Calculated properties

C1 Ge4 Pb1 Si4 in R3m, P = 6 GPa | PBE+rVV10L | density of states within about 0.2 eV of the Fermi level 0.275 states/eV per atom
Ag2 O2 Pb1 in C2/c | SevenNet-l3i5 (machine-learned potential) | energy of formation -0.54 eV per atom
GaTe, sheet | PBE0@PBE | calculated band gap 2.75 eV
Sc2AlBN4 in Cm | GGA-PBEsol (remark: doubtful) | hole mass (harmonic mean over directions) 0.908 m_e
Co1 Fe7 Ni6 in P4/mmm, under uniaxial strain of +2.4% in the [001] direction | GGA-PBEsol | net moment 1.58 μB per atom
Mg4 O5 Zn1 in I4/m | revPBE | energy of formation -2.38 eV per atom
Nb1 Y1 in Cm | MACE-MPA-0 (machine-learned potential) (remark: doubtful: it relaxed to a cell whose proportions differ from the given one's by over 8%) | shear modulus (Hill average) 15.87 GPa | Young's modulus (Hill average) 44.23 GPa | Poisson's ratio (Hill average) 0.393 | longitudinal speed of sound in a polycrystal 3.839 km/s | transverse speed of sound in a polycrystal 1.612 km/s | elastic Debye temperature 186.3 K
O4 Ti1 W1 in Cmmm, (010) in-plane biaxial strain of +1% | r²SCAN | density of states at the Fermi level 0.636 states/eV per atom